Calculated properties

gaseous CrO(NH2)(OH)Cl2 was studied in r2SCAN-D4//ωB97X-D3(BJ) (remark: spin-contaminated; hybrids probably favor this open-shell state too much), where its energy of the triplet relative to the singlet equals -0.1 kJ/mol.